elementary step RuO4* + * → RuO3* + O* on RuAl(100) with Al termination | RPBE//rev-vdW-DF2 (remark: this method puts whole depositions too far uphill; the surface itself rearranges) | Δ_rE for separately adsorbed species -0.36 eV